Calculated properties

The (110) surface of Ga2AsBi (I-42d) (19.1 Å film) was studied in HSE, where its electron affinity (EA) equals 4.01 eV.

monoclinic Ga$_{5}$Al$_{2}$N$_{5}$As$_{2}$ (Cm) was studied in HSE, where its theoretical E$_{g}$ equals 0.00 eV.

tetragonal Mn$_{3}$CoFe$_{6}$Ni$_{6}$ (I4mm) was studied in HSE, where its near-Fermi-level density of states (DOS, window half-width ≈ 0.4 eV) equals 0.291 states/eV per atom, its spin polarization near the Fermi level equals -31.90 % and its largest local spin magnetic moment μ$_{spin}$ equals 3.875 μ_B.

Within HSE06+D3(BJ), a neutral B vacancy in HgB2C8N8 (P-3m1) (38-atom cell) is found to have a theoretical maximum gap around the Fermi energy of 2.302 eV, a M$_{tot}$ per cell of 1 μ_B and a largest local spin magnetic moment μ$_{spin}$ of 0.622 μ_B.

Within LDA, B$_{\mathrm{i}}^{0}$ in triclinic Au$_{4}$In$_{10}$Bi (P-1) (supercell of 30 atoms) is found to have a near-Fermi-level density of states (DOS, window half-width ≈ 0.4 eV) of 0.369 states/eV per atom.

Vac$_{\mathrm{Zn}}^{0}$ (next to 3 S and 1 Te) in trigonal ordered Cd$_{0.5}$Zn$_{0.5}$S$_{0.625}$Te$_{0.375}$ (P3m1) (48 atoms per supercell, pure elements as reference) was studied in WC (remark: doubtful: it includes the strain energy of another functional's geometry), where its formation energy equals 2.67 eV.

The (1 1 0) facet of monoclinic Pd$_{3}$Se$_{4}$ (C2/m) (10.9 Å slab) was studied in HSE, where its work function Φ equals 5.38 eV.

monoclinic Ir$_{2}$Co (C2/m) was studied in HSE, where its theoretical E$_{g}$ equals 0.00 eV.

Within LDA, rhombohedral CrS$_{2}$ (R3m) is found to have a theoretical E$_{g}$ of 0.55 eV.

Within HSE, monoclinic Bi$_{3}$AsS$_{3}$ (P2$_{1}$/m) is found to have a theoretical E$_{g}$ of 0.95 eV.

The (1 0 0) facet of orthorhombic TaWO$_{4}$ (Pmn2$_{1}$) (8.3 Å slab) was studied in HSE (remark: doubtful: it includes the strain energy of another functional's geometry), where its E$_{surf}$ equals 1.23 J m⁻².

Within r2SCAN+D3(BJ)-ATM, trigonal ordered NbWS$_{3.5}$Te$_{0.5}$ (P3m1) is found to have a near-Fermi-level density of states (DOS, window half-width ≈ 0.4 eV) of 0.428 states/eV per atom.

Within WC, Vac$_{\mathrm{Se}}^{0}$ (site 3 of 3) in monoclinic WSn$_{3}$S$_{4}$Se$_{4}$ (Cm) (24 atoms per supercell, pure elements as reference) (remark: doubtful: it includes the strain energy of another functional's geometry) is found to have a formation energy of 1.32 eV.

Within HSE, P$_{\mathrm{S}}^{0}$ in a sheet of Ag$_{2}$CdP$_{2}$S$_{6}$ (33 atoms per supercell, pure elements as reference) is found to have a formation energy of 1.98 eV.

Within r²SCAN, tetragonal LaRhSn$_{3}$ (I4mm) is found to have a near-Fermi-level density of states (DOS, window half-width ≈ 0.4 eV) of 0.351 states/eV per atom.

triclinic ordered LiGaSTe$_{0.25}$Se$_{0.75}$ (P1) was studied in B3LYP+SOC (remark: doubtful: it includes the strain energy of another functional's geometry), where its alloy formation enthalpy from the Cc parent compounds LiGaSTe and LiGaSSe equals 5.563 meV atom⁻¹.

Within LDA, the (0001) surface of Mn3Sn (P63/mmc) (6.4 Å film) (remark: doubtful: it includes the strain energy of another functional's geometry) is found to have an E$_{surf}$ of 2.27 J m⁻².

As$_{\mathrm{S}}$ (site 1 of 2) in hexagonal ZrS$_{2}$ (P6$_{3}$mc) (1 out of 16) was studied in PBE0, where its theoretical ε(lowest unoccupied) − ε(highest occupied) equals 0.000 eV.

Within GGA-PBEsol, Na$_{\mathrm{Sn}}$ in LiNbO3-type ZnSnO$_{3}$ (1 out of 8) is found to have an energy of substitution of 5.78 eV.

The (10-10) surface of ScZr8 (P6/mmm) (22.3 Å film) was studied in HSE, where its theoretical E$_{g}$ equals 0.00 eV.

monoclinic In$_{3}$NAsSb (Cm) was studied in PET-OMat-S (machine-learned potential), where its shear modulus (VRH average) equals 22.34 GPa, its E$_{VRH}$ equals 59.00 GPa, its Poisson's ratio from the Hill-averaged bulk and shear moduli equals 0.321, its calculated Vickers hardness (empirical relation) equals 3.373 GPa, its polycrystalline longitudinal sound velocity equals 3.791 km/s and its aggregate shear-wave velocity V$_{S}$ equals 1.948 km/s.

orthorhombic ordered Ga$_{0.125}$Al$_{0.875}$Sb$_{0.5}$As$_{0.5}$ (Pmm2) was studied in HSE, where its alloy formation enthalpy from the Pmm2 parent compounds GaAl$_{7}$As$_{8}$ and GaAl$_{7}$Sb$_{8}$ equals 37.69 meV atom⁻¹.

Bi$_{\mathrm{Pd}}$ in tetragonal PdNiGe (P4/nmm) (1 out of 8) was studied in HSE, where its energy of substitution equals 4.22 eV.

Sn$_{\mathrm{Ge}}$ (site 1 of 3) in orthorhombic Ca$_{2}$Ir$_{3}$NiGe$_{4}$ (C222) (1 out of 12) was studied in r²SCAN, where its a-axis lattice constant equals 5.880 Å, its lattice parameter b equals 5.888 Å, its lattice constant c equals 10.34 Å, its average distance from the impurity site to the 4 nearest atoms equals 2.605 Å and its volume change per atom equals 1.448 %.

Within r²SCAN, the (1 1 0) facet of tetragonal Ta$_{5}$Rh$_{4}$Pt (P4/mmm) (8.0 Å slab) is found to have a ⟨d$_{NN}$⟩ of 2.666 Å, a vertical distance between the film's topmost and bottommost nuclei of 6.039 Å and a minimum distance between any two atoms of 2.609 Å.

Within HSE, Zn$_{\mathrm{Co}}$ in rhombohedral Mg$_{2}$CrCo$_{3}$S$_{8}$ (R-3m) (1 out of 6) (remark: not the ground state; doubtful: it includes the strain energy of another functional's geometry) is found to have an energy of substitution of 1.26 eV.

Within rev-vdW-DF2, monoclinic HfS$_{2}$Cl$_{2}$ (C2/m) is found to have a volume per atom of 23.0 Å³ per atom.

The (11-20) facet of hexagonal YAlCO (P6$_{3}$mc) (6.9 Å slab) was studied in HSE, where its VBM depth below vacuum equals 3.90 eV.

Within PET-OMAD-S (machine-learned potential), triclinic Pd$_{8}$GaTe$_{2}$ (P-1) is found to have an incompressibility of 154 GPa.

Within r²SCAN, the (001) surface of SrGeSe3 (C2/m) (14.1 Å film) is found to have an E$_{surf}$ of 0.19 J m⁻².

Within HISS, the (1 1 0) facet of monoclinic Ca$_{2}$V$_{2}$O$_{7}$ (C2/m) (11.2 Å slab) is found to have an electron affinity (EA) of 2.76 eV.

Vac$_{\mathrm{Cu}}^{0}$ (next to 7 Al and 5 Cu) in monoclinic AgCu$_{2}$Al$_{5}$ (Cm) (supercell of 24 atoms) was studied in SCAN+rVV10, where its near-Fermi-level density of states (DOS, window half-width ≈ 0.4 eV) equals 0.298 states/eV per atom.